diamond cubic elemental silicon, As–N complex (As_Si–N_i), charge +1, spin 1/2, about C1 symmetry, nucleus: Si with 4 Si at 2.33 to 2.36 Å, 3.72 Å from the atom with the most spin, the lower in isotropic coupling's size of 2 such by HSE06 hybrid DFT (remark: this charge is never the stable one; the isotropic part lacks core polarization) -> ²⁹Si a_iso -24.2 MHz, axial component b of the ²⁹Si hyperfine tensor (A∥ = a + 2b) -3.37 MHz